Ag4Au2TaNbSe8 (P-4m2, tetragonal)
functional: PBEsol
second-order elastic constant C33: 69.01 GPa
second-order elastic constant C44: 10.47 GPa
frequency of the highest optical mode at Γ in the computed cell: 279.7 cm^-1
Poisson's ratio (Voigt–Reuss–Hill average): 0.292
longitudinal sound speed in the polycrystalline material: 2.707 km/s
polycrystalline transverse sound velocity: 1.466 km/s

Ta2W4Mo (R-3m, rhombohedral), +1.6% uniaxial strain along [0001]
functional: EAM (force field)
remark: without LO-TO splitting
highest Γ-point phonon frequency: 217 cm^-1

Cd4Hg2S4TeSe (P1, triclinic), +4.5% biaxial strain in the (001) plane
functional: r2SCAN
lattice constant a: 7.725 Å
unit-cell edge length b: 7.727 Å
lattice parameter c: 7.273 Å
crystallographic density D_x: 5.666 g cm⁻³
nearest-neighbor distance averaged over all atoms: 2.611 Å
shortest Cd–neighbor distance in the first coordination shell: 2.560 Å

silicon carbide (SiC) (Cmmm, orthorhombic), +1.6% biaxial strain in the (001) plane
functional: r2SCAN+D3(BJ)
longest C–X distance (X = first-shell neighbor): 1.374 Å
strain perpendicular to the (001) plane: -0.398 %

Cd6S3Se2Te (P31m)
functional: Stillinger-Weber (force field)
lowest optical-branch frequency at the BZ center (negative for an imaginary mode): 79.46 cm^-1

Pb4GeSn3 (Amm2)
functional: r2SCAN
remark: without LO-TO splitting
highest Γ-point phonon frequency: 189 cm^-1

Sc3O (R-3c, rhombohedral)
functional: PBEsol
formation energy: -1.53 eV atom⁻¹

PbSnTe2 (R3m, rhombohedral)
functional: PBEsol
mean atomic volume: 33.0 A^3/atom

Mg3Y2Sc (P4/mmm, tetragonal)
functional: PBEsol
electronic DOS in a window of about ±0.2 eV centered on the Fermi energy: 1.290 states/eV per atom
G_VRH: 22.47 GPa
E_VRH: 57.90 GPa
second-order elastic constant C11: 56.21 GPa
second-order elastic constant C12: 40.11 GPa
second-order elastic constant C13: 40.44 GPa

YGaCO (R-3m, rhombohedral), on the lattice of ScGaCO
functional: HSE06
calculated band gap E_g: 1.35 eV

Ba2CrTeO6 (Fm-3m)
functional: HSE06
incompressibility: 150 GPa

Cs2SnCl4IBr (I4mm, tetragonal)
functional: PBEsol
m_h* (harmonic average over directions): 1.036 m_0
G_VRH: 5.98 GPa
E_VRH: 15.17 GPa
frequency of the highest optical mode at Γ in the computed cell: 278.8 cm^-1
ΔE_mix vs. I4/mmm Cs2SnCl4Br2 and I4/mmm Cs2SnCl4I2: 2.485 meV atom⁻¹
Poisson's ratio (Voigt–Reuss–Hill average): 0.269